{"formula": "Mg3STe2", "sg": "Imm2", "xc": "BEEF-vdW", "hole mass (harmonic mean over directions) [m_e]": 0.732, "shear modulus (Hill average) [GPa]": 15.02, "Young's modulus (Hill average) [GPa]": 39.94, "Poisson's ratio (Hill average)": 0.330, "longitudinal speed of sound in a polycrystal [km/s]": 4.248}
{"formula": "B2NP", "sg": "Pmn21, #31", "xc": "LDA (VWN)", "remark": "doubtful: the gap is so narrow that the bands may be inverted", "hole mass (harmonic mean over directions) [m_e]": 0.379}
{"formula": "ordered Ba0.75Sr0.25C2", "sg": "C2, #5", "xc": "r²SCAN+D3(BJ)-ATM", "remark": "doubtful", "hole mass (harmonic mean over directions) [m_e]": 4.452}
{"formula": "Al4PAs2Sb", "sg": "P-4m2, #115", "xc": "r2SCAN", "remark": "doubtful", "hole mass (harmonic mean over directions) [m_e]": 0.286}
{"formula": "MgZn2Se3", "sg": "P-3m1, #164", "xc": "r2SCAN", "remark": "doubtful: the gap is so narrow that the bands may be inverted", "hole mass (harmonic mean over directions) [m_e]": 0.505}
{"formula": "ZnCdP4", "sg": "Pc", "xc": "BEEF-vdW", "hole mass (harmonic mean over directions) [m_e]": 0.610, "highest zone-centre vibration of the computed cell [cm⁻¹]": 452.1, "energy of mixing from CdP2 and ZnP2 in the Pna21 structure [meV/atom]": 15.51}
{"formula": "YScAl2O6", "sg": "R-3, #148", "xc": "TASK", "hole mass (harmonic mean over directions) [m_e]": 1.495}
{"formula": "Mg2SnGeO6", "sg": "R3", "xc": "optPBE-vdW", "hole mass (harmonic mean over directions) [m_e]": 1.967, "shear modulus (Hill average) [GPa]": 84.39, "Young's modulus (Hill average) [GPa]": 213.6, "highest zone-centre vibration of the computed cell [cm⁻¹]": 635.7, "Poisson's ratio (Hill average)": 0.265, "longitudinal speed of sound in a polycrystal [km/s]": 7.172}
{"formula": "ordered Ga0.5Al0.5S", "sg": "P-6m2, #187", "xc": "rVV10", "hole mass (harmonic mean over directions) [m_e]": 0.453, "shear modulus (Hill average) [GPa]": 20.77, "Young's modulus (Hill average) [GPa]": 52.33, "elastic constant C11 [GPa]": 108.5, "elastic constant C12 [GPa]": 30.24}
{"formula": "YZnAsO", "sg": "R-3m, #166", "xc": "PBEsol", "hole mass (harmonic mean over directions) [m_e]": 0.286}
{"formula": "YTeF", "sg": "P63mc, #186", "xc": "SCAN+rVV10", "hole mass (harmonic mean over directions) [m_e]": 0.633}
{"formula": "Au2CuVTe4", "sg": "P-42m, #111", "xc": "r2SCAN", "hole mass (harmonic mean over directions) [m_e]": 0.314, "highest zone-centre vibration of the computed cell [cm⁻¹]": 265.7}
{"formula": "Al3InO4Cl4", "sg": "Fmm2, #42", "xc": "rVV10", "remark": "doubtful", "hole mass (harmonic mean over directions) [m_e]": 2.243}
{"formula": "Cd2Zn2Se3Te", "sg": "R3m, #160", "xc": "mTASK", "hole mass (harmonic mean over directions) [m_e]": 0.337}
{"formula": "MgY4Se7", "sg": "Cm", "xc": "AM05", "hole mass (harmonic mean over directions) [m_e]": 0.507}
{"formula": "K2Li2ThO4", "sg": "C2/m, #12", "xc": "PBEsol", "remark": "doubtful", "hole mass (harmonic mean over directions) [m_e]": 4.376}